First-principles data

Compound; Symmetry; Theory; Remark; Energy of mixing from GeSi2 and SnSi2 in the C2/m structure [meV/atom]
triclinic Sn3GeSi8; P1, triclinic; PBE; doubtful: it includes the strain energy of another functional's geometry; 8.324